DFT results

Task: estimate the r2SCAN on HSE06 geometries result for Ag_Al in wurtzite AlN (P63mc) (charge 0, spin 1, about C1 symmetry, nucleus: N with 3 Al at 1.87 to 1.89 Å and 1 Ag at 2.17 Å, with the most spin) (remark: in a test radical the isotropic part was over 25% off the all-electron value).
Answer: ¹⁴N Fermi contact hyperfine constant 15.7 MHz and ¹⁴N anisotropic hyperfine constant b (A∥ = a + 2b) 10.7 MHz